Simulation summary

formula  symmetry  method  volume [Å³ per atom]
PbP  P4/mmm  MACE-MPA-0 (machine-learned potential)  26
MoSbF  P-6m2  rev-vdW-DF2  19